r²SCAN gives Ga3Ta2Zr4C3 (C2/c, No. 15) a principal component of the electric field gradient at the tantalum site of 6.51 ×10²¹ V/m², a Ta quadrupolar asymmetry parameter η_Q of 0.23, a modulus of the tantalum nuclear quadrupole coupling e²Qq/h of 499 MHz and a highest-frequency Ta NQR line of 106 MHz. r2SCAN+rVV10 gives C12H20N2O2S (P21, No. 4) a ΔE(VB1–VB2) of 0.00 eV.